DFT results

| Formula | Space group | Method | Density of states within about 0.2 eV of the Fermi level [states/eV per atom] | Mean Fermi velocity [10⁵ m/s] |
|---|---|---|---|---|
| cubic AuMgCuZn | F-43m | SCAN+rVV10 | 0.252 | 12.96 |